Computed values

DFT-PBEsol run on wurtzite ZnO with Sr on 25% of the cation sites, stress-free, one quasi-random Zn36Sr12O48 cell, single domain (remark: not checked against measurements) finished: elastic constant C11 = 137 GPa, elastic constant C12 = 87 GPa, elastic constant C13 = 84 GPa, elastic constant C33 = 138 GPa, elastic constant C44 = 26 GPa
scalar-relativistic r²SCAN run on an isolated pair of neutral Zr and Tc atoms, lowest electronic state found, relative to the separate atoms (remark: not checked against measurements; r2SCAN's free Zr atom has a configuration that isn't the lowest in CCSD(T); r2SCAN's free Tc atom has a configuration that isn't the lowest in CCSD(T)) finished: V(r = 1.6 Å) = 1.534 eV, V(r = 1.8 Å) = -3.283 eV, V(r = 2 Å) = -4.282 eV
detailed balance with unit sticking on r²SCAN+rVV10//rev-vdW-DF2 run on MoOBr₃/Mo(110) adsorption system (remark: the same calculation in rev-vdW-DF2 missed its lab check on binding energies) finished: log10(k_des/s⁻¹) at 200 °C = -48.5, log10(k_des/s⁻¹) at 300 °C = -36.7, log10(k_des/s⁻¹) at 400 °C = -28.5
PBEsol ΔSCF on r²SCAN geometries run on Mo(110)/amorphous SiO₂/Mo(110) with an excess of 1.8 O atoms nm⁻², O atom (bonded to 1 Si at 1.66 Å and 2 Mo at 2.11 to 2.29 Å; 1.7 Å into the amorphous SiO2 from the electrode's outer plane) in a stack (remark: atoms' shifts narrowly missed their lab check; one small model of the interface; the stack has a lower, rebuilt form; the shift's zero is unsure by a few tenths of an eV) finished: O 1s core-level shift with respect to the mean binding energy in a-SiO₂ 3–5.5 Å from the metal = -1.72 eV, initial-state O 1s core-level BE shift (zero at the mean line 3–5.5 Å from the metal in amorphous SiO₂) = 0.08 eV, final-state contribution to the O 1s core-level shift relative to the mean line in amorphous SiO₂ 3 to 5.5 Å from the metal = -1.80 eV
r²SCAN-D4//ωB97X-D3(BJ) run on gaseous AlH2(NH3), name: amminedihydridoaluminium (remark: not checked against measurements) finished: ionisation energy (vertical) = 6.56 eV, IP_ad = 5.69 eV, AEA to a weakly bound anionic complex of fragments = 0.16 eV, vertical photodetachment energy of the anion (loosely associated fragments) = 1.36 eV
optB88-vdW//rev-vdW-DF2 run on elementary step *ZnCl + *H → *Zn + *HCl over Ru(0001) (remark: this method puts whole depositions too far uphill) finished: energy change of the surface reaction, each species adsorbed on its own = 1.37 eV
PBE0-D3(BJ)//ωB97X-D3(BJ) run on gas-phase dissociative ionization e⁻ + TaCl4(dmae) → TaCl4 + dmae⁺ (rearranged) + 2 e⁻, dmae: 2-dimethylaminoethoxo (remark: not checked against measurements) finished: thermochemical reaction threshold ΔE(0 K) = 9.75 eV
hybrid DFT (HSE06) run on Σ7 (321)[-111] symmetric tilt grain boundary in diamond-cubic Si (remark: not checked against measurements) finished: W_sep (work of separation) = 2.64 J/m^2
r²SCAN on r²SCAN+rVV10 geometries run on α-cristobalite SiO₂(101) surface with 4.9 single silanol groups per nm², adsorbed product of the step Ga-O-H* + HfCl4 → Ga-O-HfCl3* + HCl (earlier: GaMe3 binds at O-H and loses Me as CH4, then H2O replaces the grafted group's Me with OH, releasing CH4 (twice)), adsorbed at an areal density of 0.61/nm² (remark: the product may have lower forms) finished: vacuum level (VL) shift due to the adsorbate, referenced to the adsorbate-free surface = 0.43 eV
RPBE on rev-vdW-DF2 geometries run on one Cs atom on free-standing pristine monolayer 1H-NbS2 (remark: not checked against measurements) finished: penetration barrier through the sheet from the landing site = 14.49 eV
r²SCAN+rVV10 run on O vacancy near the interface of amorphous Al₂O₃ on bixbyite In₂O₃(001), 0.1 Å into the bixbyite In2O3 from interface 2, total charge 0, reaction: the O vacancy + H2 → 2 H on its cations (remark: one path at one site in one model; may include a change elsewhere in the stack; not checked against measurements) finished: energy difference between final and initial states, E_f − E_i = -0.74 eV
hybrid DFT (HSE06) run on β-Ga2O3, Tc on Ga's site, on the Ga site with 4 O neighbours at a mean 1.84 Å, net spin 1 μB at charge +3 and 2 μB at charge +2, in a metastable form at charge +2 (remark: the host also self-traps holes; such barriers missed their lab check, and real ones can be far lower) finished: E_b,p (classical, CC diagram, q = +2 before capture) = 0.00 eV, hole capture barrier from Marcus theory (initial charge state +2) = 0.00 eV